DFT results

La2Pt3Sb [#69] by r²SCAN => reflectance (450 nm) 49 %, reflectance (550 nm) 49 %, reflectance (633 nm) 52 %, reflectance (650 nm) 53 %
Y6PtSe4 [#63] by r²SCAN => plasma frequency 2.24 eV, rms Fermi velocity 3.54 ×10⁵ m/s, resistivity times mean free path 36.8 ×10⁻¹⁶ Ω m², lowest plasma frequency 1.96 eV, highest plasma frequency 2.61 eV, resistivity times mean free path along best axis 28.1 ×10⁻¹⁶ Ω m²
CaCo2GeAs [I4mm] by r²SCAN => field gradient Vzz (Ca) -1.25 ×10²¹ V/m², field gradient's asymmetry (Ca) 0.27, quadrupole coupling size (Ca) 1.23 MHz, highest NQR line (Ca) 0.262 MHz, field gradient Vzz (Co) -2.58 ×10²¹ V/m², field gradient's asymmetry (Co) 0.56
ScAuAl [#189] by r²SCAN => reflectance (450 nm) 50 %, reflectance (550 nm) 53 %, reflectance (633 nm) 54 %, reflectance (650 nm) 55 %
SrNi [#63] by r²SCAN => states at the Fermi level 0.55 per eV per atom
Mg2Ir5SnB2 [P4/mbm] by r²SCAN => formation energy -0.48 eV/atom
Ba6Ag5Ge [#71] by r²SCAN => resistivity times mean free path along worst axis 32.9 ×10⁻¹⁶ Ω m²
C10H6Br2Cl4CuN2 [#15] by r²SCAN+rVV10 => hole mass (along a) 5.8 m_e, hole mass (along b) 13 m_e
TiMoNi6 [#25] by r²SCAN => nearest neighbours (Ni–Ni) 2.47 Å, nearest neighbours (Mo–Ni) 2.50 Å, nearest neighbours (Ti–Ni) 2.50 Å
Ca4MgZn5 [#123] by r²SCAN => interband ε2 (0.5 eV) 63, interband ε2 (0.75 eV) 26, interband ε2 (1 eV) 12, interband ε2 (1.25 eV) 8.4, interband ε2 (1.5 eV) 7.1, interband ε2 (2 eV) 8.8
Pb3MgTa2O9 [#164] by r²SCAN => nearest neighbours (Ta–O) 1.93 Å, nearest neighbours (Mg–O) 2.06 Å, nearest neighbours (Pb–O) 2.78 Å
CsPH2Cl8 [#2] by r²SCAN+rVV10 => energy above hull 24 meV/atom, cohesive energy 2.64 eV/atom, density 2.59 g/cm³